We ran PBEsol ΔSCF on r2SCAN+rVV10 geometries on an N atom (in C6H18N3Si; bonded to 2 C and Si) of reacted SiH(NMe2)3 (split into C6H18N3Si (on Ru) and H (on Ru)) on clean Ru(0001) surface (adsorbate coverage of 0.99 per nm²) (remark: its lab check passed, but had no case like this; other products may be lower; the hole is probably overscreened in this small cell) and found that its N 1s core-level binding energy relative to EF (calibrated against one experimental peak) is 398.51 eV.
When an N atom (bonded to 2 C and Si, and to Hf of the surface) of intact adsorbed SiMe3(NMe2) on HfO2(-111) (monoclinic, fluorinated, F coverage 18.3 nm⁻²) (adsorbate coverage of 0.76 per nm²) is calculated with HSE06 ΔSCF on r2SCAN+rVV10 geometries (remark: its lab check passed, but had no case like this; the surface is metastable, as it has a lower form; a bond of the surface opens), the nitrogen 1s ionisation energy referred to the adsorbate-free surface's vacuum level after calibration against a single measured line is 406.77 eV.